CdInCrS4 (space group Imma) | r2SCAN | electron mass parallel to the a-axis: 0.68 m_0 | conduction-band effective mass along b: 0.68 m_0 | c-axis electron effective mass: 2.2 m_0
CaCo3O(PO4)3 (space group P21/m, No. 11) | r2SCAN+U | conduction-band effective mass along b: 6.9 m_0
Ba2Mg12Sn7 (space group P-3) | r2SCAN | me* (∥ ab): 0.61 m_0 | c-axis electron effective mass: 0.38 m_0
Cd2P2Se6 (space group R-3) | r2SCAN+rVV10 | me* (∥ ab): 0.16 m_0 | c-axis electron effective mass: 0.90 m_0
lithium thallium chloride (LiTlCl4) (space group P-42c, No. 112) | r2SCAN+rVV10 | me* (∥ ab): 0.62 m_0 | c-axis electron effective mass: 1.0 m_0
lanthanum zirconate (space group Cmc21, No. 36) | r2SCAN | electron mass parallel to the a-axis: 0.64 m_0 | conduction-band effective mass along b: 4.8 m_0 | c-axis electron effective mass: 5.9 m_0
copper iron fluoride (CuFeF6) (space group R-3, No. 148) | r2SCAN+U | me* (∥ ab): 4.7 m_0 | c-axis electron effective mass: 2.4 m_0
strontium manganese tin chloride (Sr2MnSnCl8) (space group P2/m, No. 10) | r2SCAN+U+rVV10 | conduction-band effective mass along b: 0.76 m_0 | me* at 3° from c: 1.6 m_0 | me* (3° from a*): 14 m_0